First-principles data

When tetragonal ZrO2 (under +2.25% shear between [100] and [001]) is calculated with DFT-r2SCAN (remark: doubtful), the directionally averaged hole effective mass (harmonic mean) is 1.539 m₀.